Simulation summary

When a Cl atom (bonded to B, and to Ir of the surface; one of 2 alike) of intact adsorbed BCl3 on pristine Ir(111) (surface coverage 0.98 nm⁻²) is calculated with PBEsol ΔSCF on r2SCAN+rVV10 geometries (remark: its lab check passed, but had no case like this; at best metastable, as a reacted form is lower), the core-level Cl 2p3/2 binding energy (from the Fermi level, calibrated to one measured line) is 198.75 eV. When a Cl atom (bonded to Al of the surface) of reacted BCl3 (split into BCl2 (on Al and O) and Cl (on Al)) on clean (0001)-oriented α-Al2O3 surface (surface coverage 0.73 nm⁻²) is calculated with HSE06 ΔSCF on r2SCAN+rVV10 geometries (remark: its lab check passed, but had no case like this; other products may be lower), the core-level Cl 2p3/2 binding energy (from the vacuum level of the adsorbate-free surface, calibrated to one measured line) is 203.25 eV. When a Cl atom (bonded to Si of the surface) of reacted ClF3 (split into Cl (on Si) and 3 × F (on Si)) on 2×1-reconstructed Si(100) slab with both atoms of every dimer singly H-terminated (surface coverage 0.85 nm⁻²) is calculated with HSE06 ΔSCF on r2SCAN+rVV10 geometries (remark: other products may be lower), the core-level Cl 2p3/2 binding energy (from the vacuum level of the adsorbate-free surface, calibrated to one measured line) is 203.76 eV. We ran r2SCAN ΔSCF on r2SCAN+rVV10 geometries on a Cl atom (bonded to Al) of intact adsorbed AlMe2Cl on α-cristobalite SiO2(101) slab with a surface F density of 4.9 atoms/nm² (surface coverage 0.61 nm⁻²) (remark: its lab check passed, but had no case like this) and found that its core-level Cl 2p3/2 binding energy (from the vacuum level of the adsorbate-free surface, calibrated to one measured line) is 204.60 eV. We ran PBEsol ΔSCF on r2SCAN+rVV10 geometries on a Cl atom (in Cl4W; bonded to W; one of 4 alike) of the adsorbed product of the step N-H* + WCl5 → N-WCl4* + HCl on NH2/NH-terminated β-Si3N4(0001) with 6.0 NH2 nm⁻² and 6.0 NH nm⁻² (surface coverage 0.67 nm⁻²) (remark: its lab check passed, but had no case like this; the product may have lower forms) and found that its core-level Cl 2p3/2 binding energy (from the vacuum level of the adsorbate-free surface, calibrated to one measured line) is 202.07 eV. When a Cl atom (in Cl2Mo; bonded to Mo, and to Ru of the surface; one of 2 alike) of the adsorbed product of the step MoCl3* → MoCl2* + Cl* (earlier: MoCl5 dissociates at its bond to Cl, then the fragment gives Cl to the face) on pristine Ru(0001) (surface coverage 0.99 nm⁻²) is calculated with RPBE ΔSCF on r2SCAN+rVV10 geometries (remark: its lab check passed, but had no case like this; the product may have lower forms), the core-level Cl 2p3/2 binding energy (from the Fermi level, calibrated to one measured line) is 198.74 eV. We ran HSE06 ΔSCF on r2SCAN+rVV10 geometries on a Cl atom (in Cl3Si; bonded to Si; one of 3 alike) of reacted SiCl4 (split into Cl3Si (on O) and Cl (on Ga)) on amorphous InGaZnO4 with 6.9 OH per nm² (coverage 0.86 per nm²) (remark: its lab check passed, but had no case like this; one small patch, and a learned potential made the glass; the surface is metastable, as it has a lower form; other products may be lower) and found that its core-level Cl 2p3/2 binding energy (from the vacuum level of the adsorbate-free surface, calibrated to one measured line) is 205.27 eV. When a Cl atom (in ClMoO2; bonded to Mo) of the adsorbed product of the step MoO2Cl2 → MoO2Cl* + Cl* on clean m-HfO2(-111) (surface coverage 0.76 nm⁻²) is calculated with PBEsol ΔSCF on r2SCAN+rVV10 geometries (remark: its lab check passed, but had no case like this; the product may have lower forms), the core-level Cl 2p3/2 binding energy (from the vacuum level of the adsorbate-free surface, calibrated to one measured line) is 204.91 eV. We ran r2SCAN ΔSCF on r2SCAN+rVV10 geometries on a Cl atom (in CH3AlCl; bonded to Al, and to Mo of the surface) of reacted AlMe2Cl (split into CH3AlCl (on Mo and O) and CH3 (on Mo)) on Mo(110)-(2×1) with 0.5 ML of O in threefold hollow sites (surface coverage 0.89 nm⁻²) (remark: its lab check passed, but had no case like this; other products may be lower) and found that its core-level Cl 2p3/2 binding energy (from the Fermi level, calibrated to one measured line) is 199.33 eV. We ran RPBE ΔSCF on r2SCAN+rVV10 geometries on a Cl atom (bonded to B, and to Ru of the surface; one of 2 alike) of intact adsorbed BCl3 on pristine RuAl(110) (surface coverage 1.00 nm⁻²) (remark: its lab check passed, but had no case like this; at best metastable, as a reacted form is lower) and found that its core-level Cl 2p3/2 binding energy (from the Fermi level, calibrated to one measured line) is 200.66 eV. We ran HSE06 ΔSCF on r2SCAN+rVV10 geometries on a Cl atom (bonded to Si of the surface) of reacted SiMe3Cl (split into C3H9Si (on Ge) and Cl (on Si)) on Si0.5Ge0.5(100)-p(2×2) (clean, asymmetric-dimer model) (surface coverage 0.82 nm⁻²) (remark: its lab check passed, but had no case like this; one random arrangement of the alloy; other products may be lower) and found that its core-level Cl 2p3/2 binding energy (from the vacuum level of the adsorbate-free surface, calibrated to one measured line) is 203.83 eV. We ran RPBE ΔSCF on r2SCAN+rVV10 geometries on a Cl atom (bonded to 3 W of the surface; one of 2 alike) of reacted Cl2 (split into 2 × Cl (on W)) on pristine W(110) (surface coverage 0.88 nm⁻²) (remark: its lab check passed, but had no case like this; other products may be lower) and found that its core-level Cl 2p3/2 binding energy (from the Fermi level, calibrated to one measured line) is 199.68 eV.